| Crystal | Case | Method | Remark | Lattice thermal conductivity perpendicular to the c axis at room temperature [W/m·K] | κ<sub>L</sub> ∥ c at room temperature [W/m·K] |
|---|---|---|---|---|---|
| 4H-silicon carbide | Ga-for-Si substitution, 4H polytype, Si(h) site, q = -1, no phonon-carrier scattering, defect concentration 1×10²⁰ cm⁻³ | PBEsol (partly with r2SCAN force constants) + T-matrix and Boltzmann transport | the same calculation in r2SCAN missed its lab check on dopants that give free carriers; the defect's scattering is probably a little low; from a small supercell, whose images affect the defect strongly | 212 | 188 |